Computed values

Q: What does OFR2 give for MnPd2 (space group Immm, no. 71) (remark: not the ground state)?
A: The volume is 14.6 Å³ per atom.

Task: estimate the HSE06 result for Bi2O2S (space group P-3m1, no. 164) (under biaxial strain of +2% in the (0001) plane, other dimensions fixed).
Answer: calculated smallest direct gap 2.774 eV, energy relative to the unstrained cell 9.817 meV/atom and mean in-plane stress, positive in tension 4.200 GPa

Task: estimate the PBEsol result for FeSi-type PdGa.
Answer: bulk modulus 157 GPa

Q: What does PET-OMAD-S (machine-learned potential) give for Ca2AuP (space group R3m, no. 160)?
A: The volume is 25.8 Å³ per atom.

Task: estimate the rigid-ion Morse (force field) result for BaSr2O3 (space group Immm, no. 71).
Answer: bulk modulus 55 GPa

Q: What does optB86b-vdW give for Zn9Al2Ga (space group P-1, no. 2) (remark: doubtful: it includes the strain energy of another functional's geometry)?
A: The energy of mixing from Zn3Al and Zn3Ga in the C2/m structure is 0.113 meV/atom.

Task: estimate the WC result for Ta2CoRu5 (space group I4/mmm, no. 139) (3 GPa).
Answer: density of states within about 0.2 eV of the Fermi level 1.095 states/eV per atom

Q: What does MS2 give for CaPbScIn (space group F-43m)?
A: The formation energy is -0.40 eV per atom.

Q: What does r2SCAN+D3(BJ) give for I2Br (space group C2, no. 5) (uniaxially strained by +1% along [010])?
A: The lowest optical phonon at the zone centre (negative if imaginary) is 27.92 cm⁻¹.

Task: estimate the r2SCAN result for Ge11Sn5 (space group P3m1, no. 156).
Answer: formation energy 0.10 eV per atom

Q: What does PBEsol give for Na2BaSnCl6 (space group R3, no. 146) (remark: doubtful)?
A: The hole mass (harmonic mean over directions) is 7.855 m_e.

Task: estimate the MACE-MPA-0 (machine-learned potential) result for Hg4ZnS4Se (space group R3m, no. 160) (keeping the Cd4ZnS4Se lattice).
Answer: lowest optical phonon at the zone centre (negative if imaginary) 19.32 cm⁻¹

Task: estimate the GAM result for CaInGe (space group P63/mmc, no. 194).
Answer: volume 25.6 Å³ per atom

Task: estimate the HISS result for MnP-type NiSi (uniaxially strained by +1.5% along [010]).
Answer: calculated band gap 0.00 eV
When unstrained NiSi (Pnma) is measured, the band gap is 0 eV (metallic, no gap).

Q: What does HSE12s give for VMo2NbC4 (space group Cmmm)?
A: The volume is 9.9 Å³ per atom.

Task: estimate the PBEsol result for LiMgTeI (space group P3m1, no. 156).
Answer: elastic constant C33 51.43 GPa, elastic constant C44 6.24 GPa, Poisson's ratio (Hill average) 0.336, longitudinal speed of sound in a polycrystal 3.067 km/s, transverse speed of sound in a polycrystal 1.524 km/s and elastic Debye temperature 164.3 K